Simulation summary

At the r²SCAN on r²SCAN+rVV10 geometries level, a free-standing (-111) film of 6 cation layers cut from monoclinic (P21/c) ZrO2 (with 2 H2O taken up on each face, doped with 1 Ge for Zr per 44 Å² cell, dopants in the outermost cation layer) (remark: the same calculation in r2SCAN+rVV10 missed its lab check) shows a segregation energy per Ge atom from the film center, negative if favored of -0.651 eV per Ge.
At the r²SCAN on r²SCAN+rVV10 geometries level, the 6-cation-layer unsupported (101) slab of anatase TiO₂ (space group I41/amd) (1 Ge_Ti in a bare 2×1 cell of 39 Å², dopants in the first cation layer) (remark: the same calculation in r2SCAN+rVV10 missed its lab check) shows a segregation energy per Ge atom from the film center, negative if favored of 0.089 eV per Ge.